Calculated properties

Formula; Case; Method; Remark; Result
gas-phase reaction RuO4 + HOSiH2OSiH2OH → RuO3(OSiH2OSiH2OH)(OH); "second reactant: a molecular model of a pair of neighbouring silanols; surface modeled: silica"; ωB97X-D3(BJ); -; "net charge on the Ru atom in reactant 1 by Hirshfeld partitioning 1.07 e; H-O distance (shorter reacting bond in the second reactant) 0.96 Å; H-O Mayer bond order (shorter reacting bond in the second reactant) 0.94; H-O distance (longer reacting bond in the second reactant) 0.97 Å; H-O Mayer bond order (longer reacting bond in the second reactant) 0.93"
bare amorphous Al2O3 surface; top Al atom (originally bonded to 3 O) carrying 2 acac (the surface has 2 H on its O atoms), A = 1.11 nm² per surface cell; r2SCAN+rVV10; "a state may be metastable; one patch of a glass that a learned potential made"; "Bader charge of the Al atom 2.62 e; total net charge on the ligands (Bader) -1.77 e; outward relaxation of the Al atom 0.83 Å; shortest surface bond of the Al atom 1.83 Å; CN of Al to the surface (remaining bonds, excluding ligands) 3"
the gas-phase dissociative ionization e⁻ + CHBrI → CHBr⁺ + I + 2 e⁻; -; B2GP-PLYP-D3(BJ)//ωB97X-D3(BJ); not checked against measurements; minimum energy thermochemically required for the reaction at 0 K 11.31 eV
phosphosilicate glass (P/Si molar ratio 0.125, simulated as Si32P4O74); reaction Si-O + HF → Si-F + H-O of one molecule with one Si-O bond, site selected as typical, Si–O distance 1.62 Å, first shell of 4 O for the attacked Si and 2 Si for the leaving O, Si–O–Si = 148°; rev-vdW-DF2 on r2SCAN+rVV10 geometries; "the same calculation in r2SCAN+rVV10 missed its lab check on reaction energies; the glass is a bond-switching model"; reaction energy ΔE referenced to the isolated molecule and the bare glass, negative if favorable 0.20 eV